Computed values

HSE06 on r2SCAN geometries run on amorphous In-Ga-Zn oxide (In:Ga:Zn = 2:3:1), Ga atom (bonded to 4 O; 3.41 Å from the defect) at interstitial H (charge +1; as a hydroxyl; nearest metals Ga at 2.4 Å, Ga at 2.6 Å, In at 2.7 Å, Ga at 2.8 Å and Ga at 3.0 Å) (remark: such values missed their lab check; a learned potential made the glass) finished: C_Q (e²qQ/h) of ⁷¹Ga = -20.6 MHz
r2SCAN run on amorphous In-Ga oxide (In:Ga = 1:5), Ga atom (bonded to 5 O; 2.77 Å from the defect) at an O vacancy with one H 4.1 Å away (charge +1; as H on metal; the missing O was bonded to 3 Ga; the metals nearest to the vacant site are Ga at 2.2 Å, Ga at 2.6 Å, Ga at 2.9 Å, Ga at 3.1 Å and Ga at 3.1 Å) (remark: such values missed their lab check; a learned potential made the glass; the sign means little, as η is near 1) finished: C_Q (e²qQ/h) of ⁷¹Ga = -15.2 MHz, electric field gradient asymmetry parameter = 0.96
HSE06 on r2SCAN geometries run on amorphous gallium-zinc oxide (2:1 Ga:Zn), Ga atom (bonded to 4 O at 1.82 to 1.90 Å) (the highest in coupling of 4 such), defect-free, quenched sample 7 (remark: such values missed their lab check; a learned potential made the glass) finished: C_Q (e²qQ/h) of ⁷¹Ga = 17.7 MHz
r2SCAN run on amorphous gallium-zinc oxide (5:1 Ga:Zn), Ga atom (bonded to 4 O; 3.19 Å from the defect) at an O vacancy with one H 4.0 Å away (charge +1; as H on metal; the missing O was bonded to 3 Ga; the metals nearest to the vacant site are Ga at 1.7 Å, Ga at 2.1 Å, Ga at 2.4 Å, Ga at 3.0 Å and Ga at 3.4 Å) (remark: such values missed their lab check; a learned potential made the glass; includes a lasting rearrangement of the glass) finished: C_Q (e²qQ/h) of ⁷¹Ga = -22.1 MHz, electric field gradient asymmetry parameter = 0.85
LAK on r2SCAN geometries run on amorphous In-Ga-Zn oxide (In:Ga:Zn = 1:2:1), Ga atom (bonded to 4 O; 3.07 Å from the defect) at an O vacancy (charge 0; the missing O was bonded to 1 In, 1 Ga and 1 Zn; nearest metals Ga at 1.7 Å, Zn at 1.7 Å, In at 2.9 Å, Ga at 3.1 Å and Ga at 3.2 Å) (remark: such values missed their lab check; a learned potential made the glass; includes a lasting rearrangement of the glass; the sign means little, as η is near 1) finished: C_Q (e²qQ/h) of ⁷¹Ga = 13.0 MHz
HSE06 on r2SCAN geometries run on amorphous Ga2O3, Ga atom (bonded to 5 O at 1.82 to 2.21 Å), defect-free, quenched sample 7 (remark: such values missed their lab check; a learned potential made the glass; the sign means little, as η is near 1) finished: C_Q (e²qQ/h) of ⁷¹Ga = 16.1 MHz
r2SCAN run on amorphous In-Ga-Zn-O (In:Ga:Zn = 5:1:6), Ga atom (bonded to 4 O; 3.84 Å from the defect) at an O vacancy holding one H (charge -1; as H on metal; the missing O was bonded to 4 Zn; nearest metals Zn at 1.8 Å, Zn at 1.9 Å, Zn at 2.1 Å, Zn at 2.1 Å and Ga at 3.5 Å) (remark: such values missed their lab check; a learned potential made the glass; it may ionize in a larger cell; metals trap two of the electrons, and in HSE06 such forms are almost never as stable as charge +1) finished: C_Q (e²qQ/h) of ⁷¹Ga = 7.5 MHz, electric field gradient asymmetry parameter = 0.54
HSE06 on r2SCAN geometries run on amorphous indium-gallium oxide (1:2 In:Ga), Ga atom (bonded to 4 O; 3.60 Å from the defect) at interstitial H (charge -1; as H on metal; nearest metals Ga at 1.8 Å, In at 2.0 Å, In at 2.1 Å, Ga at 3.0 Å and Ga at 3.6 Å) (remark: such values missed their lab check; a learned potential made the glass; usually not the lowest form at this charge) finished: C_Q (e²qQ/h) of ⁷¹Ga = -17.8 MHz
HSE06 on r2SCAN geometries run on amorphous Ga-Zn oxide (Ga:Zn = 1:1), Ga atom (bonded to 4 O; 3.83 Å from the defect) at an O vacancy with one H 2.2 Å away (charge -1; as H on metal; the missing O was bonded to 2 Ga and 2 Zn; the metals nearest to the vacant site are Ga at 1.4 Å, Ga at 1.6 Å, Zn at 2.1 Å, Zn at 2.6 Å and Zn at 2.7 Å) (remark: such values missed their lab check; a learned potential made the glass; metals trap two of the electrons) finished: C_Q (e²qQ/h) of ⁷¹Ga = 24.7 MHz
HSE06 on r2SCAN geometries run on amorphous In-Ga-Zn-O (In:Ga:Zn = 1:4:1), Ga atom (bonded to 4 O at 1.82 to 1.86 Å) (the 3rd highest in coupling of 3 such), defect-free, quenched sample 5 (remark: such values missed their lab check; a learned potential made the glass) finished: C_Q (e²qQ/h) of ⁷¹Ga = 11.6 MHz
r2SCAN run on amorphous In-Ga-Zn oxide (In:Ga:Zn = 3:2:1), Ga atom (bonded to 5 O at 1.86 to 1.98 Å), defect-free, quenched sample 7 (remark: such values missed their lab check; a learned potential made the glass; the sign means little, as η is near 1) finished: C_Q (e²qQ/h) of ⁷¹Ga = 8.4 MHz, electric field gradient asymmetry parameter = 0.91
LAK on r2SCAN geometries run on amorphous indium-gallium oxide (1:1 In:Ga), Ga atom (bonded to 4 O; 3.03 Å from the defect) at an O vacancy with one H 2.6 Å away (charge -1; as H on metal; the missing O was bonded to 2 In and 1 Ga; the metals nearest to the vacant site are Ga at 1.6 Å, In at 1.9 Å, In at 2.0 Å, Ga at 3.6 Å and In at 3.7 Å) (remark: such values missed their lab check; a learned potential made the glass; metals trap two of the electrons, and in HSE06 such forms are almost never as stable as charge +1) finished: C_Q (e²qQ/h) of ⁷¹Ga = -8.0 MHz